We ran r²SCAN on an O atom (bonded to 2 In and 2 Zn; 2.65 Å from the defect) at an O vacancy holding one H (charge -1; as H on metal; the missing O was bonded to 1 In, 2 Ga and 1 Zn; nearest metals Ga at 2.0 Å, Zn at 2.0 Å, Ga at 2.2 Å, In at 2.4 Å and Zn at 3.3 Å) in am-InGaZnO4 (remark: not checked against measurements; a learned potential made the glass; it may ionize in a larger cell; metals trap two of the electrons, and in HSE06 such forms are almost never as stable as charge +1; without the cell's charged background, about 0.2 eV higher per unit of positive charge; with the core hole its sign may differ) and found that its initial-state O 1s core-level shift (CLS) from the mean O binding energy in the defect-free film is -0.03 eV and its O 1s binding energy shift without final-state effects, relative to the same atom in the absence of the defect is 0.06 eV.